A Ge atom (in C8H24GeO2SbSi2; bonded to 2 O and Sb, and to O of the surface) of the adsorbed product of the step O-Ge(OMe)3* + Sb(SiMe3)3 → O-Ge(OMe)2(Sb(SiMe3)2)* + SiMe3(OMe) (earlier: Ge(OMe)4 binds at O-H and loses OMe as MeOH) on silanol-terminated SiO2 (α-cristobalite, (101) face) with 4.9 single ≡Si–OH sites per nm² (coverage 0.61 per nm²) was studied in r2SCAN+rVV10 (remark: the product may have lower forms), where its shortest Ge–O bond equals 1.79 angstrom, its maximum bond distance r_max(Ge–O) equals 1.80 angstrom, its bond length d(Ge-Sb) equals 2.59 angstrom, its Ge(adsorbate)-O(surface) bond distance equals 1.77 angstrom and its vertical distance above the highest heavy atom of the adsorbate-free surface equals 1.6 angstrom.